Simulation summary

With revPBE, we obtain for GaCoFe2 [P4/mmm] a density of states within about 0.2 eV of the Fermi energy of 0.718 states/eV per atom, an average Fermi velocity of 2.358 10⁵ m/s, a spin polarization near EF of -75.04 % and a highest spin magnetic moment among all atomic sites of 2.458 Bohr magnetons.